First-principles data

## rhombohedral Hg₃GeF₆ (space group R3̄)
optB86b-vdW results
volume: 17 Å³ per atom

## monoclinic AuAgBr₂ (space group C2/m)
r²SCAN results
mean electron mass: 0.49 electron masses

## hexagonal TaInS₂ (space group P6̄m2)
r2SCAN+rVV10 results
share of sunlight that a flat surface absorbs: 52 %
plasmonic quality −ε1/ε2 at 633 nm: 0.00
reflectance at 633 nm: 37 %
transmittance of daylight through a film 10 nm thick: 47 %
contrast of the reflectance between polarisations at 633 nm: 4 points
ratio of the second-greatest to the greatest of the three principal plasma energies: 1

## tetragonal AlBeCoLi (space group P4mm)
r²SCAN results
net moment: 0.0 μB per atom